DFT results

- CoPSe [Pbca]: HSE06 theoretical band-gap energy 1.45 eV
- Y2MgS3 [P-3m1], neutral Y(i) defect, 24-atom supercell: PBEsol density of states within about 0.4 eV of the Fermi energy 0.383 states/eV per atom
- RhIr2 [P-3m1], (0001) surface plane, 13.2 Å thick film: LDA density of states within about 0.2 eV of the Fermi energy 1.275 states/eV per atom
- PdBaSi3 [I4mm]: HISS theoretical band-gap energy 0.00 eV
- In3Rh3Nb3Li2Na [Imm2]: HSE06 mean interatomic distance between sodium and its 8 nearest neighbouring atoms 2.782 Å
- MoTaS2Te2 [Pm], neutral H(i) defect, 24-atom cell, chemical potentials of the pure elements: OFR2 (remark: doubtful: it includes the strain energy of another functional's geometry) defect formation energy -0.35 eV
- double perovskite RhLa2MgO6: r2SCAN largest atomic spin magnetic moment 0.560 Bohr magnetons
- TaMoS4 [R3m], neutral S vacancy (site 2 of 4), 24-atom cell: HSE06+D3(BJ) density of states within about 0.4 eV of the Fermi energy 0.148 states/eV per atom
- Si3GeC4 [Amm2]: PBEsol cell volume per atom 11.2 Å³/atom
- VLiF4 [Cmmm], neutral F(i) defect, 24-atom cell, chemical potentials of the pure elements: r2SCAN (remark: doubtful: it includes the strain energy of another functional's geometry) defect formation energy -1.19 eV
- Ga2PtIrBa [P4/nmm], neutral Vac(Ga) defect (5-fold site), 30-atom supercell: PBEsol density of states within about 0.4 eV of the Fermi energy 0.538 states/eV per atom
- Ag5Al7 [Pm], Au substituting for Ag (site 1 of 4), 1 in 10: r2SCAN (remark: doubtful) density of states within about 0.4 eV of the Fermi energy 0.254 states/eV per atom